{"compound": "TlAlSe2", "space_group": "No. 140", "system": "biaxially strained by +2.25% in the (100) plane", "method": "GGA-PBEsol", "atomic volume [Å³ per atom]": 26.0}
{"compound": "CoNiSnSi", "space_group": "P4mm", "system": "-1.5% biaxial strain in the (001) plane", "method": "PET-OMat-S (machine-learned potential)", "atomic volume [Å³ per atom]": 14.0}